Simulation summary

r2SCAN ΔSCF on r2SCAN+rVV10 geometries run on α-cristobalite SiO2(101) surface with 4.9 single silanol groups per nm², C atom (in C12H14O3Y; bonded to 3 H and C; one of 2 alike) of the adsorbed product of the step O-Y(MeCp)2* + O3 → O-Y(MeCp)(MeCpO3)* (earlier: Y(MeCp)3 binds at O-H and loses MeCp as MeCpH), coverage 0.61 per nm² (remark: not checked against measurements; the product may have lower forms) finished: core-level C 1s binding-energy shift (relative to C bonded to 3 H and C in gaseous Y(MeCp)3) = -0.46 eV, initial-state part of the C 1s shift (relative to C bonded to 3 H and C in gaseous Y(MeCp)3) = 0.02 eV, final-state (screening) part of the C 1s shift (relative to C bonded to 3 H and C in gaseous Y(MeCp)3) = -0.48 eV